Q: What does optB86b-vdW give for Si2CSn (Pmm2) (at 12 GPa)?
A: The electronic DOS in a window of about ±0.2 eV centered on the Fermi energy is 0.236 states/eV per atom and the ⟨vF⟩ is 8.680 10⁵ m/s.

Task: estimate the DFT (PBEsol) result for B20 NiSi (P213).
Answer: electronic DOS in a window of about ±0.2 eV centered on the Fermi energy 0.335 states/eV per atom

Q: What does PBE+D3(BJ) give for tetragonal In3 Mg1 (P4/mmm) (initial space group P4/mmm)?
A: The electronic DOS in a window of about ±0.2 eV centered on the Fermi energy is 0.441 states/eV per atom.

Task: estimate the PW91 result for infinite-layer CaCoO₂ (P4/mmm).
Answer: electronic DOS in a window of about ±0.2 eV centered on the Fermi energy 0.775 states/eV per atom, ⟨vF⟩ 2.663 10⁵ m/s, DOS spin polarization near EF -73.52 % and maximum site-projected spin moment 1.636 Bohr magnetons

Q: What does optB88-vdW give for Sr2NbTiO6 (P4/mmm) (+0.75% shear strain between [110] and [001])?
A: The electronic DOS in a window of about ±0.2 eV centered on the Fermi energy is 0.200 states/eV per atom, the total energy per atom referenced to zero strain is 0.207 meV per atom and the shear stress is 0.689 GPa.

Task: estimate the DFT (PBE) result for NaScNb2O6 (P4/mmm).
Answer: electronic DOS in a window of about ±0.2 eV centered on the Fermi energy 0.555 states/eV per atom

Q: What does DFT (PBEsol) give for trigonal Ag2 Al1 Cu1 (P3m1) (+1.6% axial strain along [112̄0] at fixed cross-section)?
A: The electronic DOS in a window of about ±0.2 eV centered on the Fermi energy is 0.210 states/eV per atom, the total energy per atom referenced to zero strain is 2.042 meV per atom and the stress along the uniaxial loading direction (positive for tension) is 2.637 GPa.

Task: estimate the rev-vdW-DF2 result for hexagonal Se4 Ta1 Y1 (P6̄m2).
Answer: electronic DOS in a window of about ±0.2 eV centered on the Fermi energy 1.074 states/eV per atom